Computed values

| Formula | System | Method | Remark | Core-level O 1s binding-energy shift (relative to its element's mean in the defect-free film, mean over the 3 sites where it's bonded to 2 In and 2 Zn) [eV] | Core-level O 1s binding-energy shift (relative to its element's mean in the defect-free film, mean over the 4 sites where it's bonded to 3 In and 1 Zn) [eV] | Core-level O 1s binding-energy shift (relative to its element's mean in the defect-free film, mean over the 5 sites where it's bonded to 1 In and 2 Ga) [eV] | Core-level O 1s binding-energy shift (relative to its element's mean in the defect-free film, mean over the 3 sites where it's bonded to 1 In, 2 Ga and 1 Zn) [eV] | Core-level O 1s binding-energy shift (relative to its element's mean in the defect-free film, mean over the 4 sites where it's bonded to 1 In, 1 Ga and 1 Zn) [eV] | Core-level O 1s binding-energy shift (relative to its element's mean in the defect-free film, mean over the 4 sites where it's bonded to 1 In, 1 Ga and 2 Zn) [eV] |
|---|---|---|---|---|---|---|---|---|---|
| InGaZnO₄ (amorphous) | O atom (of those within 4 Å) whose 1s level changes most at an O vacancy holding one H (charge +1) | r²SCAN ΔSCF | not checked against measurements; a learned potential made the glass; without the cell's charged background, about 0.2 eV higher per unit of positive charge; some sites aren't minima in HSE06; some sites include a lasting rearrangement of the glass | -0.03 | -0.06 | 0.46 | 0.78 | 0.07 | 0.49 |